First-principles data

compound; system; functional; remark; result
NH2/NH-terminated β-Si3N4(0001) (6.0 NH2 nm⁻², 6.0 NH nm⁻²); "band of the bend of NH bonded to Mo and N (mixed with the motion of the slab's own bonds; the lower in wavenumber of 2 such; 2 modes per cell) at the reacting site after the step N-MoF5* + N2H4 → N-MoF4(NHNH2)* + HF (earlier: MoF6 binds at N-H and loses F as HF; one surface proton had also moved), cell area 1.5 nm²"; r2SCAN+rVV10; "such values missed their lab check in r2SCAN+rVV10; the product may have lower forms; less sure, as it couples to atoms that were held"; "harmonic wave number of the lowest-energy mode in the band 661 1/cm; ω_harm (highest mode of the band) 690 1/cm"
MgSiO3 in non-crystalline form; reaction Si-O + H2 → Si-H + H-O of one molecule with one Si-O bond, at a representative 1.73 Å Si–O bond, with the attacked Si coordinated by 4 O, and the leaving O by 2 Si and 1 Mg at 94° and 158° to that bond; r2SCAN+rVV10; a learned potential made the glass; "calculated Eg (Γ point, unreacted cell without the molecule) 4.24 eV; calculated band gap Eg of the simulation cell (Γ point, pre-reactive complex) 4.31 eV; calculated zone-centre energy gap of the cell at the product geometry 4.36 eV"
TiN/o-Hf0.5Zr0.5O2/TiN stack in short circuit ((001)-oriented Pca2_1 film, N-terminated (111) electrodes); 8 cation planes thick, ordered alloy, rock-salt TiN strained to fit the film, abrupt single-domain model, polarization counted from cubic fluorite, with 1/2 O removed for each outermost cation at its top interface; PBEsol with a finer k-mesh on r2SCAN+rVV10 geometries; "not checked against measurements; an electrode reconstructed"; ΔE (Pup state minus P_down state) 0.20 J/m2
abstraction reaction B(CH3)3 + Cl → B(CH2)(CH3)2 + HCl in the gas phase; -; transition-state theory with Eckart tunneling on ωB97M-V//ωB97X-D3(BJ); "a lower saddle may exist; overstated, as the saddle lies below the reactants"; "log10 of the per-collision reaction probability at 100 °C in the high-pressure limit -0.4; log10 of the per-collision reaction probability at 200 °C in the high-pressure limit -0.7; log10 of the per-collision reaction probability at 300 °C in the high-pressure limit -0.9; log10 of the per-collision reaction probability at 400 °C in the high-pressure limit -1.0"
transition state of the second step of aqueous silicon–nitrogen bond cleavage by H3PO4 in the silicon nitride model compound Si(NHSiH3)2(OH)–NHSiH3; "3 further explicit waters, etchant at 1 mol/L, associative path; at this point: Si-N breaks"; B3LYP-D4/C-PCM; -; "silicon–nitrogen separation along the bond to the leaving group 2.610 Å; magnitude of the imaginary frequency ν‡ 75 1/cm"
Si(111), with one OH on each top Si atom; ordered monolayer of the silanetriol C8H20O3Si (O-H* + R-Si(OH)3 → O-Si(OH)2R* + H2O, R = octyl), molecules packed at 3.13 per nm², 2 to a cell; r2SCAN+rVV10 on rev-vdW-DF2 geometries; "not checked against measurements; the silanes aren't cross-linked"; energy of reaction per attached molecule starting from the unfunctionalised substrate and the gas (negative if downhill) -1.62 eV
Ge(100)-(2×1), with one F on each dimer atom; etch step (*Ge)2(*GeF)GeF + H2O(g) → (*Ge)2GeF(OH) + *GeHF (H2O breaking the Ge-Ge dimer bond), 1.28 nm² cell; HSE06-D3(BJ)//r2SCAN+rVV10; its k-points omit Γ, so the gap may be too wide; "calculated gap between the highest occupied and lowest unoccupied levels of the thin slab before reaction, including surface states 1.74 eV; highest occupied orbital energy of the initial slab on the absolute vacuum scale -7.59 eV; vacuum-aligned LUMO level of the starting slab -5.85 eV; calculated Eg of the thin slab with adsorbed products, surface states included 1.78 eV"
amorphous oxide of In and Ga in the atomic ratio 1:2; "In atom (neighbours O at 2.04, 2.13, 2.15 and 2.21 Å; nearest metal In at 3.14 Å; 3.73 Å from the defect) with the most spin in its sphere at an O vacancy holding one H (charge 0; as H on metal; the missing O was bonded to 4 In; nearest metals In at 2.0 Å, In at 2.3 Å, In at 2.4 Å, Ga at 3.4 Å and Ga at 3.6 Å)"; HSE06 on r2SCAN geometries; "not checked against measurements; a learned potential made the glass; it may ionize in a larger cell; this method's Ga and In couplings were 30 to 70% too small in two measured radicals; the isotropic part lacks core polarization; this form is never the stable one in HSE06"; "isotropic hyperfine parameter a for In-115 3711 MHz; principal hyperfine parameter Aii of ¹¹⁵In (smallest in magnitude) 3692 MHz; principal value of A(¹¹⁵In) with the second-largest magnitude 3696 MHz; ¹¹⁵In A-tensor principal value (largest by absolute value) 3746 MHz"